Computed values

r2SCAN predicts that tetragonal PbTiO3 [P4mm] (remark: doubtful: it includes the strain energy of another functional's geometry) has an energy relative to the I4/m structure of -1.67 meV/atom.